formula; space group; system; functional; remark; result; experiment
AlInB6N8; Cm; -; DFT (PBEsol); doubtful; hole eff. mass (directional harmonic avg.) 0.829 m0; -
ilmenite-type MgSnO3; R-3; -; r2SCAN meta-GGA; -; hole eff. mass (directional harmonic avg.) 1.812 m0; -
V4MoWO16; C2; -; r2SCAN meta-GGA; -; "hole eff. mass (directional harmonic avg.) 1.886 m0; mixing enthalpy with respect to Cmm2 V2WO8 and Cmm2 V2MoO8 1.455 meV atom⁻¹"; -
SnTiSiO6; P1; -; DFT (PBE); doubtful; hole eff. mass (directional harmonic avg.) 4.012 m0; -
Sn3SiO8; C2; -; DFT (PBEsol); -; hole eff. mass (directional harmonic avg.) 2.254 m0; -
SnSiGe2O8; P-1; -; DFT-LDA; -; hole eff. mass (directional harmonic avg.) 1.383 m0; -
BaCaPt3O8; R3m; -; DFT (PBE); -; "hole eff. mass (directional harmonic avg.) 2.639 m0; GH 36.58 GPa; VRH-averaged elastic modulus E 98.59 GPa; highest Γ-point phonon frequency of the simulation cell 624.9 cm⁻¹; Poisson's ratio (Hill) 0.348; isotropic aggregate VP 4.542 km s⁻¹"; -
WSSe; P-3m1; two-dimensional (2D) nanosheet, 1 monolayer; DFT-LDA; -; hole eff. mass (directional harmonic avg.) 0.415 m0; -
chalcopyrite ZnGeP2; I-42d; -; r2SCAN+D3(BJ); -; hole eff. mass (directional harmonic avg.) 0.212 m0; hole mass 0.5 m_e (chalcopyrite)
AgNbO3; R-3; -; DFT (PBE); -; hole eff. mass (directional harmonic avg.) 2.269 m0; -
α-GeS; -; two-dimensional (2D) nanosheet, 1 monolayer; optB88-vdW; doubtful; hole eff. mass (directional harmonic avg.) 0.815 m0; -
Sb2Se3; Pnma; two-dimensional (2D) nanosheet, 1 monolayer; PBE+D3(BJ); doubtful; hole eff. mass (directional harmonic avg.) 0.542 m0; -
Zn4SiGe3N8; P1; -; DFT (PBEsol); -; "hole eff. mass (directional harmonic avg.) 0.609 m0; mixing enthalpy with respect to Pna21 ZnGeN2 and Pna21 ZnSiN2 3.708 meV atom⁻¹"; -
PbSiCS; R3m; two-dimensional (2D) nanosheet, 2 monolayers; PBE+D3(BJ); -; hole eff. mass (directional harmonic avg.) 0.457 m0; -
HfSnZr2O8; -; two-dimensional (2D) nanosheet; optB88-vdW; -; "hole eff. mass (directional harmonic avg.) 2.165 m0; mixing energy relative to isostructural HfZrO4 and SnZrO4 sheets 16.95 meV atom⁻¹"; -
InGa2Al3P6; P31m; -; r2SCAN meta-GGA; -; hole eff. mass (directional harmonic avg.) 0.329 m0; -
Ga3AlB2P6; Cm; -; DFT-LDA; -; hole eff. mass (directional harmonic avg.) 0.260 m0; -
ordered BaTe0.5S0.5; P4/mmm; -; WC; -; hole eff. mass (directional harmonic avg.) 0.380 m0; -
ZnSiN2; R3m; -; DFT (PBE); -; "hole eff. mass (directional harmonic avg.) 0.533 m0; GH 90.22 GPa; VRH-averaged elastic modulus E 229.5 GPa; C11 312.6 GPa; C12 110.1 GPa"; -
Bi3SbSe3Te3; Cm; -; PBE+D3(BJ); doubtful: the gap is so narrow that the bands may be inverted; hole eff. mass (directional harmonic avg.) 0.121 m0; -
ZnCd2F2Br4; I4/mmm; -; DFT-LDA; doubtful; hole eff. mass (directional harmonic avg.) 0.538 m0; -
CdBi2O6; Pmn21; -; mBJ; -; hole eff. mass (directional harmonic avg.) 2.268 m0; -
Mg2ZnSi3N6; Cm; -; rev-vdW-DF2; doubtful; hole eff. mass (directional harmonic avg.) 0.798 m0; -
Pb2HfZrO6; P4/mmm; -; DFT (PBEsol); doubtful; hole eff. mass (directional harmonic avg.) 0.462 m0; -